PbGeGa2F10 in C2 was studied in HSE06 (remark: doubtful: it includes the strain energy of another functional's geometry), where its energy of mixing from PbGaF5 and GeGaF5 in the C2/c structure equals 13.45 meV/atom.